Calculated properties

At the GGA-PBEsol level, LaAg8Ga4 [I4/mcm, no. 140] shows a modulus of elasticity in shear of 12 GPa and an E of 36 GPa.
According to r²SCAN, Dy4Mg2ZrGeO12 [P-1] has a modulus of elasticity in shear of 89 GPa and an E of 227 GPa.
At the r²SCAN level, Ni3CuBe4 [Im-3m, no. 229] shows a modulus of elasticity in shear of 82 GPa and an E of 214 GPa.
At the r²SCAN level, Na2Cd3Si3O10 [C2/c, no. 15] shows a modulus of elasticity in shear of 39 GPa and an E of 102 GPa.
According to r²SCAN, Ti3VRu [R3m, no. 160] has a modulus of elasticity in shear of 75 GPa and an E of 193 GPa.
According to r²SCAN, Fe2Rh3Al [P-3m1, no. 164] has a modulus of elasticity in shear of 86 GPa and an E of 228 GPa.
At the r2SCAN+rVV10 level, MgAl2S4 [R-3m, no. 166] shows a modulus of elasticity in shear of 24 GPa and an E of 60 GPa.
At the r²SCAN level, NaAg7Ta8O24 [R3, no. 146] shows a modulus of elasticity in shear of 20 GPa and an E of 57 GPa.